DFT results

crystal, space group, system, method, remark, result
Mg₂Sc₂Zn, "I4/mmm, No. 139", -, DFT (r2SCAN), -, DOS within ~0.4 eV of EF 0.772 states/eV per atom; highest Gamma-point phonon wavenumber of the calculated cell 251.5 cm⁻¹
ordered BaLaAs₀.₅P₀.₅, "Imma, No. 74", -, r²SCAN+rVV10, -, DOS within ~0.4 eV of EF 0.860 states/eV per atom
ZrPtGa₂, "Cmcm, No. 63", -, DFT-PBEsol, -, DOS within ~0.4 eV of EF 0.415 states/eV per atom; shear modulus (VRH average) 65.13 GPa; VRH Young's modulus 171.8 GPa; Poisson's ratio (Voigt–Reuss–Hill average) 0.319; longitudinal acoustic velocity (polycrystalline average) 4.779 km s⁻¹; shear sound speed (polycrystalline) 2.466 km s⁻¹
NbSi₅C₆, "P3m1, No. 156", -, r²SCAN+SOC, -, DOS within ~0.4 eV of EF 0.181 states/eV per atom
Fe₂CoNi₅, "P2/m, No. 10", -, DFT (r2SCAN), -, DOS within ~0.4 eV of EF 0.662 states/eV per atom; spin polarisation of the electronic states near the Fermi level -58.63 %; highest Gamma-point phonon wavenumber of the calculated cell 286.6 cm⁻¹; largest local magnetic moment (spin contribution) 3.104 μ_B; energy relative to the composition-weighted average of Co₃Ni₅ and Fe₃Ni₅ in their P2/m forms -38.21 meV atom⁻¹
ordered AlTe₀.₅Se₀.₅, "C2, No. 5", -, r²SCAN+rVV10, -, DOS within ~0.4 eV of EF 0.372 states/eV per atom
Ca₂Pt₅AuAl₄, "Cmmm, No. 65", -0.75% uniaxial strain parallel to [001], HSE12, doubtful, DOS within ~0.4 eV of EF 0.222 states/eV per atom
Sb₂GaP₃, "R3, No. 146", using the In₂GaP₃ cell parameters, SCAN, -, DOS within ~0.4 eV of EF 0.410 states/eV per atom
ordered Sr₁.₅Ca₁.₅Ag₂Zn, "C2/m, No. 12", -, BEEF-vdW, -, DOS within ~0.4 eV of EF 0.740 states/eV per atom
ordered Y₃Sn₀.₅Ge₀.₅C, "Fm3̄m, No. 225", -, r²SCAN-L, -, DOS within ~0.4 eV of EF 0.429 states/eV per atom; energy relative to the composition-weighted average of Y₃SnC and Y₃GeC in their Pm3̄m forms 4.910 meV atom⁻¹
Hf₃Ru₂Ga, "P4/mmm, No. 123", -, r²SCAN+D3(BJ), -, DOS within ~0.4 eV of EF 0.584 states/eV per atom
SrInO₃, "Pm3̄m, No. 221", -, DFT (r2SCAN), -, DOS within ~0.4 eV of EF 0.724 states/eV per atom; highest Gamma-point phonon wavenumber of the calculated cell 714.9 cm⁻¹